- La7RuPdTe2 [Cm], neutral La vacancy (site 7 of 7), 33-atom cell: r2SCAN+rVV10 (remark: doubtful: the average over energy may be far from the value at the Fermi level itself, and can even change the other way) density of states N(E) averaged over approximately EF ± 0.4 eV 0.926 states/eV per atom
- pyrite-type platinum dibismuthide [Pa-3], point defect Zn_Pt, doped with 25% zinc: PW91 density of states N(E) averaged over approximately EF ± 0.4 eV 0.510 states/eV per atom
- Pt5Rh3 [I4/mmm], neutral Rh vacancy (next to 10 Pt and 2 Rh), under -0.5% of biaxial strain in the (001) plane, 32-atom cell: DFT-PBEsol density of states N(E) averaged over approximately EF ± 0.4 eV 1.545 states/eV per atom
- PbSiGe2 [Cm]: DFT-PBEsol density of states N(E) averaged over approximately EF ± 0.4 eV 0.133 states/eV per atom
- Ba2YTi3O8 [P4/mmm]: DFT-PBEsol density of states N(E) averaged over approximately EF ± 0.4 eV 0.309 states/eV per atom
- CoNiSi4 [R-3m]: DFT (LDA) density of states N(E) averaged over approximately EF ± 0.4 eV 0.192 states/eV per atom
- molybdenum mononitride [P63/mmc], point defect Ti_Mo (site 1 of 2), site fraction 1/16: DFT-PBEsol density of states N(E) averaged over approximately EF ± 0.4 eV 0.370 states/eV per atom
- V3Bi2 [R-3m]: DFT-PBEsol density of states N(E) averaged over approximately EF ± 0.4 eV 0.955 states/eV per atom
- HfZr4C2N3 [C2/m], neutral point defect V_Zr (site 2 of 2), 30-site supercell: DFT-PBE density of states N(E) averaged over approximately EF ± 0.4 eV 0.230 states/eV per atom
- GaAlNP [Pmm2]: DFT-PBE (remark: doubtful) density of states N(E) averaged over approximately EF ± 0.4 eV 0.051 states/eV per atom
- TaNbC [P3m1], vanadium-for-Nb substitution, doped with 25% vanadium: DFT-PBE density of states N(E) averaged over approximately EF ± 0.4 eV 0.409 states/eV per atom
- tin monocarbide [P3m1], point defect O_C (site 1 of 3), site fraction 1/12: DFT-r2SCAN density of states N(E) averaged over approximately EF ± 0.4 eV 0.086 states/eV per atom
- ordered Ta0.5Nb0.5C [Pmm2]: rev-vdW-DF2 density of states N(E) averaged over approximately EF ± 0.4 eV 0.760 states/eV per atom
- NaBaIn2GaP4 [P-42m]: LDA (VWN) (remark: doubtful) density of states N(E) averaged over approximately EF ± 0.4 eV 0.131 states/eV per atom
- Nb4ZnAg2Al6Si3 [Pmm2]: DFT-PBE density of states N(E) averaged over approximately EF ± 0.4 eV 0.347 states/eV per atom
- MoReS4 [P-1], point defect Se_S (site 3 of 4), site fraction 1/16: WC (remark: doubtful: the cells may differ in a second way, such as a distortion that only some of them made, so their differences needn't come from the stated change) density of states N(E) averaged over approximately EF ± 0.4 eV 0.383 states/eV per atom
- nonacobalt octasulfide [I4/mmm], point defect I_S (4-fold site), site fraction 1/16: DFT-PBE density of states N(E) averaged over approximately EF ± 0.4 eV 0.497 states/eV per atom
- PtNiAl2 [Pmn21]: DFT-PBE density of states N(E) averaged over approximately EF ± 0.4 eV 0.363 states/eV per atom
- ordered TiGe0.5Si1.5 [C2]: DFT-PBE density of states N(E) averaged over approximately EF ± 0.4 eV 0.366 states/eV per atom
- ZrTiInN [P-6m2], neutral In-on-Ti antisite, 32-atom cell: r2SCAN+D3(BJ) density of states N(E) averaged over approximately EF ± 0.4 eV 0.444 states/eV per atom
- CaIn2 [Cmcm], +1% biaxial strain in the (10-10) plane: DFT (LDA) density of states N(E) averaged over approximately EF ± 0.4 eV 0.188 states/eV per atom
- NiCuAl2 [P4/mmm], point defect Ag_Cu, doped with 25% silver: DFT (LDA) density of states N(E) averaged over approximately EF ± 0.4 eV 0.244 states/eV per atom
- ordered Hf0.25Zr0.5Ti0.25Si [Pm], neutral point defect Si_i, 32-site supercell: DFT-r2SCAN density of states N(E) averaged over approximately EF ± 0.4 eV 0.334 states/eV per atom
- Mo7RuN8 [P-3m1], point defect Nb_Mo (site 3 of 4), doped with 14.3% niobium: DFT-PBEsol density of states N(E) averaged over approximately EF ± 0.4 eV 0.470 states/eV per atom